Simulation summary

As1 Ga6 N3 P2 in Pm, #6, neutral N vacancy (V_N) (site 3 of 3), 24-atom supercell, elemental reference states | N12 (remark: doubtful: it includes the strain energy of another functional's geometry) | formation energy E_f: 1.8 eV
Ti5Te4 in I4/m, neutral Ti vacancy (12-fold site), 27-atom cell, Ti-rich | PET-MAD-S 1.6 (machine-learned potential) | formation energy E_f: 1.6 eV
Pd1 Sr1 Te1 in P-6m2, #187, neutral Sr vacancy (V_Sr) (site 1 of 2), 36-atom supercell, elemental reference states | PET-MAD-S 1.6 (machine-learned potential) | formation energy E_f: 3.7 eV
La2Ag2SiSn in P3m1, neutral Ag-on-Si antisite, 24-atom cell, from the pure elements | HSE06 hybrid DFT (remark: doubtful: it includes the strain energy of another functional's geometry) | formation energy E_f: 1.3 eV
As1 Co2 Sc5 in Fmmm, #69, neutral Sc vacancy (V_Sc) (9-fold site), 32-atom supercell, elemental reference states | r2SCAN meta-GGA | formation energy E_f: 1.5 eV
Ba3Sc2BiO9 in P-3m1, neutral Ba vacancy (site 2 of 2), 30-atom cell, from the pure elements | optB88-vdW (remark: doubtful: it includes the strain energy of another functional's geometry) | formation energy E_f: 10.0 eV
Bi1 Cu7 O12 in Im-3, #204, neutral Bi-on-Cu antisite defect (Bi_Cu) (6-fold site), 40-atom supercell, elemental reference states | DFT (PBEsol) | formation energy E_f: -0.8 eV
N1 Ta1 Ti3 in Pm-3m, #221, neutral Ta vacancy (V_Ta), 40-atom supercell, elemental reference states | HSE06 hybrid DFT (remark: doubtful: it includes the strain energy of another functional's geometry) | formation energy E_f: 2.3 eV
ordered Ta0.2Nb0.8Mo in P4/mmm, #123, neutral Ta-on-Mo antisite defect (Ta_Mo) (site 3 of 3), 40-atom supercell, elemental reference states | DFT (PBEsol) | formation energy E_f: 0.2 eV
FeSO4 in Pnma, neutral O vacancy (1-fold site), 48-atom cell, from the pure elements | DFT (PBEsol) | formation energy E_f: 2.8 eV
ordered In0.5Ga0.5Se0.75Te0.25, neutral Ga vacancy (V_Ga) (next to 1 In, 1 Se and 2 Te) in a sheet, 32-atom supercell, elemental reference states | PET-MAD-S 1.6 (machine-learned potential) | formation energy E_f: 1.6 eV
Cd1 K1 N3 O6 in R3, #146, neutral N vacancy (V_N), 33-atom supercell, elemental reference states | DFT-LDA (remark: doubtful: it includes the strain energy of another functional's geometry) | formation energy E_f: 2.0 eV
sodium hydride (NaH) in Fm-3m, #225, neutral Na vacancy (V_Na), 54-site supercell, μ_H at the H-rich limit | MACE-MPA-0 (machine-learned potential) | formation energy E_f: 0.6 eV
Mg5Pd in P4/mmm, neutral Mg-on-Pd antisite, 24-atom cell, Pd-rich | vdW-DF-cx (remark: doubtful: it includes the strain energy of another functional's geometry) | formation energy E_f: 2.1 eV
Co1 Fe6 Mn1 in I4/mmm, #139, neutral Co vacancy (V_Co), 32-atom supercell, elemental reference states | SevenNet-l3i5 (machine-learned potential) (remark: doubtful: it relaxed to a cell whose proportions differ from the given one's by over 8%) | formation energy E_f: 1.7 eV
Bi1 Cu1 Se3 Sn1 in P21/m, #11, neutral Sn vacancy (V_Sn), 24-atom supercell, elemental reference states | PET-OMat-S (machine-learned potential) | formation energy E_f: 0.8 eV
Cu1 F3 Tl1 in I4/mcm, #140, neutral Tl vacancy (V_Tl), 30-atom supercell, elemental reference states | HSE06 hybrid DFT (remark: doubtful: it includes the strain energy of another functional's geometry) | formation energy E_f: 2.4 eV
ordered Ba0.5Ca0.5HfO3 in Imm2, #44, neutral O vacancy (V_O) (site 3 of 3), 30-atom supercell, elemental reference states | OFR2 (remark: doubtful: it includes the strain energy of another functional's geometry) | formation energy E_f: 6.8 eV
Y2Pt3PdGa2 in P3m1, neutral Ga-on-Pd antisite, 32-atom cell, from the pure elements | DFT (PBEsol) | formation energy E_f: 0.5 eV
Sr4YSe5 in I4/m, neutral Sr vacancy, 30-atom cell, from the pure elements | r2SCAN meta-GGA | formation energy E_f: 1.8 eV
Nb4 Ni1 P1 in P4/mcc, #124, neutral O at an interstitial site (O_i), 24-atom supercell, elemental reference states | DFT (PBEsol) | formation energy E_f: -2.1 eV
Cu6 La1 Ni6 in C2/m, #12, neutral Cu vacancy (V_Cu) (site 2 of 3), 26-atom supercell, elemental reference states | BEEF-vdW (remark: doubtful: it includes the strain energy of another functional's geometry) | formation energy E_f: 0.9 eV
Cr1 Mn1 V4 in P4/mmm, #123, neutral vanadium vacancy (Vac_V) (next to 1 Cr, 4 Mn and 9 V), 24-atom supercell, elemental reference states | r2SCAN meta-GGA | formation energy E_f: 4.0 eV
S5 Se1 Zn6 in C2, #5, neutral Se self-interstitial (Se_i), 36-atom supercell, elemental reference states | SevenNet-0+D3(BJ) (machine-learned potential) | formation energy E_f: 2.3 eV
Pd1 Zn2 Zr2 in P4/mbm, #127, neutral Zr-on-Zn antisite defect (Zr_Zn), 30-atom supercell, elemental reference states | r²SCAN+SOC (remark: doubtful: it includes the strain energy of another functional's geometry) | formation energy E_f: 1.4 eV
Bi3 Mg8 Pt2 in Cmmm, #65, neutral Mg-on-Pt antisite defect (Mg_Pt), 26-atom supercell, elemental reference states | DFT-LDA (remark: doubtful: it includes the strain energy of another functional's geometry) | formation energy E_f: 2.8 eV
N2 O1 Ta1 Y1 in Pmc21, #26, neutral Y vacancy (V_Y), 40-atom supercell, elemental reference states | DFT (PBEsol) (remark: doubtful) | formation energy E_f: 9.8 eV
ordered In0.6Al0.4P0.4As0.6 in Imm2, #44, neutral As vacancy (V_As) (next to 2 Al and 2 In), 30-atom supercell, elemental reference states | r²SCAN+D3(BJ) (remark: doubtful: it includes the strain energy of another functional's geometry) | formation energy E_f: 3.6 eV
Cd5 Mg1 S4 Te2 in P3m1, #156, neutral S vacancy (V_S) (site 2 of 4), 36-atom supercell, elemental reference states | HSE06 hybrid DFT | formation energy E_f: 3.3 eV
Fe1 Ir2 Mg1 in Fm-3m, #225, neutral Fe vacancy (V_Fe), 32-atom supercell, elemental reference states | AM05 (remark: doubtful: it includes the strain energy of another functional's geometry) | formation energy E_f: 3.2 eV
Ag2GaAlO4 in I-4, neutral H interstitial, 32-atom cell, from the pure elements | PET-OMat-S (machine-learned potential) | formation energy E_f: 0.4 eV
Rh1 Ru1 Sn1 Zn1 in F-43m, #216, neutral Sn-on-Rh antisite defect (Sn_Rh), 32-atom supercell, elemental reference states | DFT (PBEsol) | formation energy E_f: 3.0 eV